Simulation summary

r2SCAN gives an In atom (bonded to 5 O and 1 H; to 6 O without the defect; 1.92 Å from the defect) at an O vacancy holding one H (charge +1; as H on metal; the missing O was bonded to 1 In, 1 Ga and 2 Zn; nearest metals Zn at 2.1 Å, Ga at 2.1 Å, In at 2.1 Å, Zn at 2.3 Å and Zn at 3.3 Å) in amorphous InGaZnO₄ (remark: such values missed their lab check, which had only other elements; a learned potential made the glass; the sign means little, as η is near 1) a ¹¹⁵In C_Q of -128 MHz and a quadrupolar asymmetry of 0.92.